ωB97M(2) with measured sublimation enthalpies run on reaction WCl5(g) + 5/2 HCHO(g) → W(s) + 5/2 CO(g) + 5 HCl(g) (remark: the same calculation in ωB97M-V missed its lab check) finished: enthalpy of reaction at 298 K = 0.24 eV